r2SCAN gives Fe2CoAl (Immm, orthorhombic) a net magnetic moment of 1.61 μB/atom.
r²SCAN with spin-orbit coupling gives Sr2PtB10 (Pbam, orthorhombic) an inversion energy by r2SCAN (negative if inverted) of 0.22 eV.